Computed values

rev-vdW-DF2 run on CCHC(CC)CHCHCC adsorbate on Ru(0001) finished: shortest adsorbate-to-substrate C–Ru bond distance = 1.97 Å, d_max(C-C) within the adsorbate = 1.48 Å